DFT (LDA) predicts that Ca3YLu2Rh6 [Cmmm] has a D(E) averaged from about 0.4 eV below to about 0.4 eV above EF of 0.398 states/eV per atom.

optB88-vdW predicts that LiMgLaPd2 [F222] has a D(E) averaged from about 0.4 eV below to about 0.4 eV above EF of 0.466 states/eV per atom and a mixing energy relative to Mg₂LaPd₂ and Li₂LaPd₂ in the I4/mmm structure of -17.40 meV per atom.

DFT (PBEsol) gives Pt2GeSi [Pmn21] (on the lattice of Ni2GeSi) a D(E) averaged from about 0.4 eV below to about 0.4 eV above EF of 0.205 states/eV per atom.

hybrid DFT (HSE06) gives NbPd2Zn [Fmmm] (on the lattice of VPd2Zn) a D(E) averaged from about 0.4 eV below to about 0.4 eV above EF of 0.703 states/eV per atom.

hybrid DFT (HSE06) gives BaSr₂Au₃O₆ [C2/m, #12] (remark: doubtful: the cells may differ in a second way, such as a distortion that only some of them made, so their differences needn't come from the stated change) a D(E) averaged from about 0.4 eV below to about 0.4 eV above EF of 0.720 states/eV per atom, a highest Gamma-point phonon wavenumber of the calculated cell of 683.3 1/cm and a mixing energy relative to BaAuO₂ and SrAuO₂ in the R3̄m structure of -16.84 meV per atom.

PBEsol+SOC gives LaGdCo₆B₄ [P6/mmm, #191] a D(E) averaged from about 0.4 eV below to about 0.4 eV above EF of 0.609 states/eV per atom, a maximum local spin moment of 6.716 μB, a largest orbital moment magnitude on any atom of 0.037 μB and a mixing energy relative to GdCo₃B₂ and LaCo₃B₂ in the P6/mmm structure of 5.444 meV per atom.

WC predicts that TaTi₂C₃ [P6̄m2, #187] has a D(E) averaged from about 0.4 eV below to about 0.4 eV above EF of 0.513 states/eV per atom.

hybrid DFT (HSE06) predicts that Pb3Si4 [R-3m] (on the lattice of Sn3Si4) has a D(E) averaged from about 0.4 eV below to about 0.4 eV above EF of 0.060 states/eV per atom.

DFT (LDA) predicts that HfTiAl₂ [Cmmm, #65] has a D(E) averaged from about 0.4 eV below to about 0.4 eV above EF of 0.833 states/eV per atom.

AM05 gives CeNiGe₃ [Fmm2, #42] a D(E) averaged from about 0.4 eV below to about 0.4 eV above EF of 1.998 states/eV per atom, a spin polarization near EF of 45.38 % and a maximum local spin moment of 0.563 μB.

PBEsol+D3(BJ) predicts that LaLuAg2Cu2Zn6 [Imm2] has a D(E) averaged from about 0.4 eV below to about 0.4 eV above EF of 0.469 states/eV per atom.

DFT (LDA) predicts that Cu₂AgNi₃O₆ [C2/m, #12] has a D(E) averaged from about 0.4 eV below to about 0.4 eV above EF of 0.561 states/eV per atom, a spin polarization near EF of 17.38 % and a maximum local spin moment of 1.088 μB.